DFT results

| Formula | Space group | Functional | Result |
|---|---|---|---|
| KNpTiO5 | C2/c | r²SCAN shifted to the HSE06 gap | computed absorption onset energy minus bandgap 0.24 eV; E_onset (direct absorption, α = 10/μm) 3.13 eV; direct-transition absorption coefficient α(589 nm) 0.00 per μm; η_max of an ideal 0.5 μm thick solar cell (direct transitions only) 4.8 % |
| Pd2Au3In2 | C2/m | r2SCAN | real part of the dielectric function at 633 nm -8.2; imaginary part of the dielectric function at 633 nm 9.0 |